Simulation summary

* WSe2, doped with 10^20.55 cm⁻³ Nb, grown at 1100 °C with anion share 0.7: our DFT code (r2SCAN) (remark: an upper limit) base-10 logarithm of the compensating charge per cubic centimeter 12
* ErTmIr2 in Fm-3m: r2SCAN atomic volume 19.0 Å^3/atom
* orthorhombic GeS in Pnma, orbitals: Ge S: r2SCAN+D4 theoretical difference between the minimum direct gap and the fundamental band gap of the freestanding monolayer 0.00 eV, depth of the highest occupied state below the vacuum level in an isolated layer 5.32 eV, vacuum level offset ΔE_vac between the two sides of an isolated layer 0.00 eV, theoretical band gap increase from bulk to freestanding monolayer 0.68 eV, areal magnetization of an isolated monolayer 0 μB per nm²
* Ca₅Si₃ in I4/mcm: r2SCAN magnetic moment 0.00 μ_B/atom
* VV⁰ defect in cubic SiC with two tin atoms in back positions at a strain of (+1.2, −1, +0.5)%: VASP (PBE) axial zero-field splitting (ZFS) constant D 1483 MHz, isotropic hyperfine coupling of ¹³C at C1 69.7 MHz, dipolar part b of the ¹³C hyperfine tensor at C1 19.9 MHz
* hafnon (hafnium silicate): r2SCAN+rVV10 bulk modulus B0 243 GPa
* Ir₃Ni₂La₅ in Immm, wavelength: 2000, thickness: 10: r2SCAN+rVV10 smallest principal value of ħω_p 1.93 eV, optical reflectance for 2000 nm light 68 %, plasmonic FOM (−Re ε/Im ε) at 2000 nm 0.03, lightness in CIE L*a*b* colour space 79, a* 0.00, CIE b* 1
* fcc platinum, NM calculation: r2SCAN mass density 21.19 g/cm³, cohesive energy of the solid 5.68 eV per atom, D(EF) 1.916 per eV per atom; vs expt.: Pt (Fm-3m): density = 21.45 g/cm³ (pure), cohesive energy = 565.7 kJ/mol
* AlGaCaO₄ in P2₁/m: r2SCAN mass density 4.23 g/cm³, energy relative to competing phases 27 meV/atom, cohesive energy of the solid 5.70 eV per atom
* ZnCl₂ (zinc chloride) in R-3m: HSE06 theoretical bandgap energy 5.71 eV
* CuI in F-43m: r2SCAN ΔEf -0.19 eV per atom; vs expt.: CuI (marshite, F-43m): formation enthalpy = -67.8 kJ/mol, or -0.351 eV/atom (298 K)
* Ag2CdSiS4 in I-42m: r2SCAN ΔEf -0.56 eV per atom
* Be₂TeSe in Pna2₁: HSE06 ΔEf -0.69 eV per atom
* Pd(100)|NiO|MgO at +1.2% strain: VASP (PBE+U) work function Φ 3.21 eV, E_order 63.9 meV, separation work 0.783 J/m^2
* Sr₄LiN₂I₃ in R-3m: r2SCAN+rVV10 atomic volume 26.4 Å^3/atom
* Mg(ClO4)2 in P21/c: r2SCAN theoretical bandgap energy 6.55 eV
* Si: silicon with 1 N and 2 S added, and 4 Si removed, in charge state +1, structure 34ea7d: our DFT code (PBEsol) energy relative to the starting structure -0.77 eV
* AlKTe₂ in I4/mcm: r2SCAN+rVV10 ΔEf -0.95 eV per atom
* Al-doped 4H-SiC (10^20 cm⁻³) grown at 1500 °C with an anion share of 1: our DFT code (r2SCAN) log₁₀ of the hole density in cm⁻³ 19.40, acceptor binding energy 0.160 eV, base-10 logarithm of the compensating charge per cubic centimeter 14.92, dopant chemical potential relative to saturation 0.0524 eV
* beryllium-doped BP with a dopant concentration of 10^18 cm⁻³, annealed at 575 °C after growth at 1100 °C, an anion share of 0 and a hydrogen partial pressure of 10^−3 bar: VASP (PBEsol) log₁₀ of the hole density in cm⁻³ 17.83, acceptor binding energy 0.0710 eV, dopant chemical potential relative to saturation -0.577 eV
* MoS₂:Nb (N_Nb = 10^20.6 cm⁻³, T_growth = 1100 °C, anion share = 0.76): VASP (PBEsol with hybrid band edges) log₁₀ of the hole density in cm⁻³ 20.60, log₁₀(solubility/cm⁻³) 20.49, dopant chemical potential relative to saturation 0.0957 eV
* LiSbF₆ (lithium hexafluoroantimonate) in R-3: r2SCAN mass density 3.96 g/cm³, energy relative to competing phases -151 meV/atom, cohesive energy of the solid 3.92 eV per atom
* MgCaCs₂Cl₆ in Fm-3m, gap: G0W0: G0W0 from r2SCAN theoretical Eg^dir (G0W0, no excitonic effects) 8.59 eV
* Pa₂La₂CsAs₅ in R-3m: PBE magnetic moment 0.00 μ_B/atom